First-principles data

crystal & symmetry & functional & theoretical smallest direct gap [eV] \\
\hline
HgCd$_5$S$_3$TeSe$_2$ & Cm & HSE06 & 1.089 \\